compound & case & theory & remark & isotropic ⁶¹Ni hyperfine interaction [MHz] \\
\hline
baddeleyite-type hafnium dioxide & Ni substitutional on Hf, charge -2, spin 1, about C1 symmetry, nucleus: Ni with 4 O at 1.97 to 2.20 Å, part of the defect and with the most spin & PBEsol on HSE06 geometries & transition-metal guests' couplings missed their lab check; much of the isotropic part may be the PAW potential's error; the orbital term is left out, and may be large & 57.9 \\
hexagonal gallium(III) nitride & Ni at an interstitial site, charge +1, spin 1/2, about Cs symmetry, nucleus: Ni with 3 N at 1.92 to 1.98 Å and 6 Ga at 2.31 to 2.46 Å, part of the defect and with the most spin & DD-PBE0 on HSE06 geometries & transition-metal guests' couplings missed their lab check; much of the isotropic part may be the PAW potential's error; the orbital term is left out, and may be large & 62.4 \\
4H-carborundum & Ni substitutional on Si, 4H polytype, charge 0, spin 1, on the hexagonal site of Si, about Cs symmetry, nucleus: Ni with 4 C at 1.95 to 1.97 Å, part of the defect and with the most spin & PBEsol on HSE06 geometries & transition-metal guests' couplings missed their lab check; much of the isotropic part may be the PAW potential's error; the orbital term is left out, and may be large & 19.7 \\